First-principles data

crystal & space group & method & volume [Å³ per atom] \\
\hline
Al$_{2}$InGa$_{5}$As$_{7}$Sb & Pm & MACE-MPA-0 (machine-learned potential) & 25.0 \\
HfTiSn$_{2}$S$_{8}$ & P3m1 & rev-vdW-DF2 & 21.8 \\